Simulation summary

formula; symmetry; system; method; remark; result; expt.
dissociation of adsorbed CH3C(O)CC(CH3)O into adsorbed CH3CCC(CH3)O and adsorbed O on the Ru/Si-terminated (110) surface of CsCl-type RuSi; -; -; harmonic transition-state theory on RPBE//rev-vdW-DF2; -; "log10 of the rate constant of the forward reaction in s⁻¹ at 200 °C -4.2; log10 of the rate constant of the forward reaction in s⁻¹ at 300 °C -1.3; log10 of the rate constant of the forward reaction in s⁻¹ at 400 °C 0.7; log10 of the reverse rate constant in s⁻¹ at 300 °C, per site at unit coverages 2.6"; -
trigonal Ni2Al3; #164; Ni interstitial; r²SCAN; this method missed its lab check on diffusion in compounds; "activation energy for migration within the ab plane 2.67 eV; Q⊥c (formation plus migration), stoichiometric crystal at 300 °C 3.23 eV"; -
gaseous CBr2I2; -; name: dibromodiiodomethane; B2GP-PLYP-D3(BJ)//ωB97X-D3(BJ); -; first vertical ionization energy 9.12 eV; -
a-HfO2 (6.7 OH/nm²); -; reaction O-H* + SiMe2(nBu)(NMe2) → O-SiMe2(nBu)* + HNMe2 (SiMe2(nBu)(NMe2) = butyl(dimethylamino)dimethylsilane), cell footprint 1.19 nm², gas pressure set to 10 Pa; transition-state theory on HSE06-D3(BJ)//r2SCAN+rVV10; "r2SCAN+rVV10 missed its lab check on sticking probabilities; one patch of a glass that a learned potential made"; "log10(k_rev/s⁻¹) at 250 °C -8.1; log10 of the reactive sticking probability at 250 °C -6.5"; -
the reaction C2H5* + O* → C2H4* + OH* on Rh(211); -; -; non-spin-polarized r2SCAN+rVV10//rev-vdW-DF2; "the same calculation in rev-vdW-DF2 missed its lab check; these minima needn't be the lowest"; "forward barrier height from the neighbouring reactant-side minimum to the transition state 0.866 eV; barrier of the reverse reaction from the nearest minimum on the product side of the transition state 1.020 eV"; -
molybdenum interstitial in amorphous HfSiO4; -; Fermi level at the middle of the band gap; r²SCAN; "not checked against measurements; a learned potential made the glass; a higher charge may be more stable"; q of the most stable charge state 2 e; -
gas-phase dissociative electron attachment e⁻ + MoCp2Me → MoCp2 + CH3⁻; -; -; r2SCAN-D4//ωB97X-D3(BJ); not checked against measurements; 0 K thermochemical threshold energy 1.80 eV; -
a-Al2O3 (7.2 OH/nm²); -; "reaction O-H* + MoO2Cl2 → O-MoO2Cl* + HCl at a full inhibitor layer of 2,2,6,6-tetramethyl-3,5-heptanedione (enol) (bound by Hthd + OH* → C11H19O2* + H2O; 1.8 per nm²), cell footprint 1.11 nm², gas pressure set to 10 Pa"; transition-state theory on optB88-vdW//r2SCAN+rVV10; "not checked against measurements; one patch of a glass that a learned potential made; the slab has a lower form; with estimated vibrations"; log10(k_rev/s⁻¹) at 400 °C 10.0; -
a-InGaZnO (In:Ga:Zn = 2:1:1); -; "In atom (bonded to 6 O; to 5 O without the defect; 2.56 Å from the defect) at an O vacancy holding two H (charge +2; as one H on metal and a hydroxyl; the missing O was bonded to 1 In, 1 Ga and 1 Zn; nearest metals Ga at 1.8 Å, Zn at 2.1 Å, In at 2.1 Å, Ga at 3.0 Å and Zn at 3.6 Å)"; HSE06 on r2SCAN geometries; "such values missed their lab check, which had only other elements; a learned potential made the glass; includes a lasting rearrangement of the glass"; ¹¹⁵In quadrupolar coupling constant C_Q 177 MHz; -
a-SiO2 (4.1 OH/nm²); -; "reaction [C2F3O2]* + Ru(EtCp)2 → EtCp* + [C2F3O2]Ru(EtCp) (Ru(EtCp)2 = bis(ethylcyclopentadienyl)ruthenium) at a full inhibitor layer of CF3COOH (bound by CF3COOH + OH* → C2O2F3* + H2O; 3.4 per nm²), less one molecule per cell,, cell footprint 1.45 nm², gas pressure set to 10 Pa"; transition-state theory on ωB97M-V//r2SCAN+rVV10; "not checked against measurements; a higher saddle may lie on the way; from a constrained structure, not a true saddle; one patch of a glass that a learned potential made; the slab has a lower form; with estimated vibrations"; log10 of the rate constant from the adsorbed state in s⁻¹ at 250 °C -15.1; -
Mo(110) slab with a p(2×1) array of O adatoms in threefold-coordinated hollows (½ monolayer); -; C atom (bonded to 3 H and Ga, and to Mo of the surface) of intact adsorbed GaMe3, adsorbed at an areal density of 0.89/nm²; PBEsol ΔSCF on r2SCAN+rVV10 geometries; "its lab check passed, but had no case like this; at best metastable, as a reacted form is lower"; C 1s core-level binding energy relative to EF (calibrated against one experimental peak) 283.43 eV; -
gas-phase reaction e + PFCl2 → PCl2 + F⁺ + 2e; -; -; ωB97M-V//ωB97X-D3(BJ); not checked against measurements; 0 K thermochemical threshold energy 22.49 eV; -
Σ11 (77-1)/(-5-57)[1-10] asymmetric tilt grain boundary in fcc Ir; -; -; r2SCAN + Landauer transport; "this method missed its lab check; may not be converged"; "area-specific resistance 0.556 fΩ m²; R̄ (incident from (77-1) grain) 53.2 %; R̄ (incident from (-5-57) grain) 51.2 %; areal Landauer conductance 0.9378 ×10¹⁵ S/m²"; -
rearranged form of amorphous Si3N4 with NH2 and NH, then modified (added HCl: 5.2 per nm²); -; recoil ejection of NH4 from the surface, kick along the outward normal to the group NH4 as a whole, which has no covalent bonds to the surface and whose N lies 1.01 Å below the highest atom, 1.16 nm² cell at 0 K, one trajectory after a recoil of 5.975 eV; r2SCAN molecular dynamics; a learned potential made the glass; "magnetic moment summed over the atomic spheres of the NH4 at 6.73 fs 0.00 μB; magnetic moment summed over the atomic spheres of the NH4 at 13.57 fs 0.00 μB; magnetic moment summed over the atomic spheres of the NH4 at 20.3 fs 0.00 μB; magnetic moment summed over the atomic spheres of the NH4 at 26.74 fs 0.00 μB; magnetic moment summed over the atomic spheres of the NH4 at 34.7 fs 0.00 μB; magnetic moment summed over the atomic spheres of the NH4 at 42.68 fs 0.00 μB"; -
gaseous SiH3(CH2SiMe3); -; name: (trimethylsilylmethyl)silane; r2SCAN-D4//ωB97X-D3(BJ); not checked against measurements; "first vertical ionization energy 9.66 eV; ionization energy (adiabatic) 8.90 eV"; -
NiAl; Pm-3m; -; r²SCAN; -; a 2.862 Å; a = 2.886 Å (CsCl type (B2))
reaction AlH3(N(CH3)3)* → AlH2(N(CH3)3)* + H* on Al-terminated RuAl(100) precovered with 2.5 acac per nm²; -; 1.61 nm² cell, acac: acetylacetonate; optB88-vdW//rev-vdW-DF2; "the same calculation in rev-vdW-DF2 missed its lab check on clean surfaces' barriers; the clean surface's cell may differ in width"; transition-state destabilization relative to the clean surface, both energies referenced to the gas (positive = less stable) 0.39 eV; -
reaction CH3CNCH(a) → CH3CNC(a) + H(a) on δ-Ni2Si(100), Ni termination, b < a < c axis convention; -; -; harmonic transition-state theory on RPBE//rev-vdW-DF2; -; "log10 of the rate constant of the forward reaction in s⁻¹ at 200 °C 6.0; log10 of the rate constant of the forward reaction in s⁻¹ at 300 °C 7.2; log10 of the rate constant of the forward reaction in s⁻¹ at 400 °C 8.0; log10 of the reverse rate constant in s⁻¹ at 300 °C, per site at unit coverages 10.5"; -
Ir-for-Mo substitution in a freestanding 2H-phase MoSe2 monolayer; -; -; dielectric-dependent range-separated hybrid r2SCAN; such values missed their lab check; "double donor level (+/2+) above Ev 0.11 eV; double donor level (+/2+) below Ec 2.32 eV; (+2/+1) charge transition level relative to the vacuum level -5.87 eV; donor level (0/+) above Ev 1.05 eV; donor level (0/+) below Ec 1.39 eV; (+1/0) charge transition level relative to the vacuum level -4.94 eV"; -
polar orthorhombic (Pca21) Hf0.5Zr0.5O2 with Al on 6.25% of the cation sites and compensating vacancies on 1.56% of the O sites; -; clamped to the polar phase's (001) plane at -1% biaxial strain, in its own lowest orientation, one quasi-random Hf15Zr15Al2O63 cell; r2SCAN+rVV10; -; "average volume per cation 32.74 Å³; average in-plane stress (positive = tensile, negative = compressive) -4.4 GPa"; -
F_O defect in a-In-Ga-O (In/Ga = 3/1); -; oxygen position formerly bound to one gallium (1.91 Å) and three indium atoms (2.20, 2.21, 2.33 Å); HISS; "a learned potential made the glass; not checked against measurements; one site in one model"; "energy change on filling the oxygen vacancy from ½F2 (charge 0 before and +1 after, Fermi level at the conduction band edge, negative if favourable) -5.04 eV; energy change on filling the oxygen vacancy from ½F2 (charge +2 before and +1 after, Fermi level at the conduction band edge, negative if favourable) -4.54 eV"; -
beta-Ga2O3; #12; substitutional N on the O site, O site with 4 Ga ligands, mean bond length 2.01 Å, net spin moment 1 μB when the charge is 0 and 0 μB when it is -1, metastable geometry at charge 0; HSE06; -; "acceptor level (−/0) above Ev 1.70 eV; acceptor level (−/0) below Ec 2.51 eV"; Ga2O3 (β, C2/m): defect level above the valence band 0.165 eV (film, for N, acceptor)
reaction TaH3(Cp)* → TaH2(Cp)* + H* on Si-terminated TaSi2(10-12); -; -; RPBE//rev-vdW-DF2; "this method puts whole depositions too far uphill; the surface itself rearranges"; ΔE_rxn (species adsorbed separately) -0.65 eV; -
clean silicon (001) 2×1 surface under an equibiaxial in-plane strain of −1.5%; -; reaction GeH4(g) → GeH3* + H* (dissociative adsorption) at the two atoms of one dimer (bare Si and bare Si), 2.29 nm² surface cell; transition-state theory on HSE06-D3(BJ)//r2SCAN+rVV10; r2SCAN+rVV10 missed its lab check on barriers; "log10 r (r in s⁻¹ per free site), from the gas phase at 1 Torr and 400 °C 3.7; log10 r (r in s⁻¹ per free site), from the gas phase at 1 Torr and 600 °C 3.6; log10 r (r in s⁻¹ per free site), from the gas phase at 1 Torr and 800 °C 3.5; log10 r (r in s⁻¹ per free site), from the gas phase at 1 Torr and 1000 °C 3.5; log10(k/s⁻¹) from the adsorbed state at 400 °C 9.4; log10(k/s⁻¹) from the adsorbed state at 600 °C 10.0"; -
gas-phase ion-pair formation e⁻ + Al(SiMe3)Cl → Al(SiMe3)⁺ + Cl⁻ + e⁻; -; -; B2GP-PLYP-D3(BJ)//ωB97X-D3(BJ); not checked against measurements; 0 K thermochemical threshold energy 6.96 eV; -
cubic MgO; #225; substitutional Co on the Mg site, charge state +1; HSE06; -; on-site IFC of Co (isotropic) 25.7 eV/Å²; -
slab model of the tetragonal Hf0.5Zr0.5O2 (110) surface (P42/nmc, free-standing, 6 cation layers); -; Miller indices referred to a 3.6 × 3.6 × 5.2 Å cell, alternating Hf and Zr planes, 1 O adsorbed as peroxide per 26 Å² cell on each surface; r2SCAN+rVV10; "not checked against measurements; it may have no barrier to the lower form; only metastable"; "⟨M–O⟩ bond length of 2-coordinated O at the lower-vacuum-level termination 2.03 Å; ⟨q_Bader⟩ of O bound to 2 cations at the lower-E_vac surface -1.24 e; ⟨M–O⟩ bond length of 4-coordinated O at the lower-vacuum-level termination 2.24 Å; ⟨q_Bader⟩ of O bound to 4 cations at the lower-E_vac surface -1.34 e; mean bond length of peroxide O bound to 2 cations (at the face with the lower vacuum level) 2.22 Å; mean Bader charge of peroxide O bound to 2 cations (at the face with the lower vacuum level) -0.69 e"; -
amorphous In-Zn-O with In:Zn = 2:1; -; "O atom (neighbours Zn at 2.01 Å (which has 4 O), In at 2.11 Å (5 O), In at 2.11 Å (6 O); 2.48 Å from the defect) at an O vacancy holding one H (charge -1; as H on metal; the missing O was bonded to 3 In and 1 Zn; nearest metals Zn at 1.8 Å, In at 1.8 Å, In at 2.2 Å, Zn at 2.9 Å and In at 3.2 Å)"; HSE06 on r2SCAN geometries; "such values missed their lab check; a learned potential made the glass; it may ionize in a larger cell; metals trap two of the electrons, and in HSE06 such forms are almost never as stable as charge +1; the sign means little, as η is near 1"; "¹⁷O quadrupolar coupling constant C_Q -4.07 MHz; asymmetry ηQ of the quadrupole coupling tensor 0.97"; -
amorphous InGaZnO4 of low density (4.75 g/cm³); -; O atom (neighbours In at 2.08 Å (which has 4 O), In at 2.10 Å (5 O), In at 2.23 Å (5 O), In at 2.56 Å (6 O)), defect-free, quenched sample 1; r²SCAN; "not checked against measurements; a learned potential made the glass"; initial-state ΔBE(O 1s) vs. the O mean in the defect-free film 0.19 eV; -
Si0.5Ge0.5(100)-(2×1) with Cl-capped dimers (one Cl per dimer atom) and adsorbed O3; -; coverage 0.82 per nm², reacted: split into 2 × O (on Si) and O (on Ge and Si), 2 O-O bonds opened; RPBE-D3//r2SCAN+rVV10; "not checked against measurements; one random arrangement of the alloy; other products may be lower"; reactive adsorption energy E_ads vs. gas-phase adsorbate (more negative = stronger binding) -10.46 eV; -
surface reaction cyclo[CH(SiH2)CHCHCHCH](ads) → cyclo[CH(SiH)CHCHCHCH](ads) + H(ads) on tetragonal MoSi2(112) (Si termination); -; -; RPBE//rev-vdW-DF2; "the surface itself rearranges; the saddle has no imaginary mode on a rigid slab"; forward activation barrier from the adsorbed reactant 0.38 eV; -
cleavage of the Si–F bond in SiF3-F by aqueous NH3; -; 1 M etchant, 3 more waters treated explicitly, associative channel; ωB97M-V/C-PCM//B3LYP-D4; "this method missed its lab check; the change with temperature is unreliable"; lg(k/s⁻¹) per bond from Eyring theory at 80 °C and c(etchant) = 1 mol/L 0.7; -